crystal; case; functional; remark; result
O-site vacancy in an amorphous InGaZnO₄ model cooled at 3 K/ps; S8 (168-atom structural model); HSE06 (relaxed in HSE06); "a learned potential made the glass; not checked against measurements; the RPA puts such levels lower in energy; corrected for the glass's own relaxation"; (+2/0) charge transition level below the conduction band minimum, between the most stable site of each charge state -0.21 eV
O vacancy in amorphous In–Ga–Zn–O with a cation ratio In:Ga:Zn of 3:2:1; site average; DFT-r2SCAN; "a learned potential made the glass; not checked against measurements; the RPA puts such levels lower in energy; some of its traps are shallow in r2SCAN, and may ionise in a larger cell"; "transition level ε(2+/0) measured down from the CBM -0.44 eV; depth of the ε(+2/0) transition level below the CBM, after any downhill hop at each charge -0.63 eV; +2/0 charge transition level below the conduction-band edge, without any site change between charge states -0.31 eV"
self-trapped hole center in the peroxide configuration (q = +2) in amorphous In-Ga-Zn oxide (2:1:3 cation ratio); within a few Å of an O site at EV, original bond distances 1.89/1.92/1.96 Å (Zn–O) and 2.11 Å (In–O); DFT-r2SCAN; "a learned potential made the glass; not checked against measurements, and a related check on crystals missed; one site in one model"; "transition level ε(2+/0) measured down from the CBM 1.11 eV; transition level ε(2+/0) measured from the VBM 0.02 eV"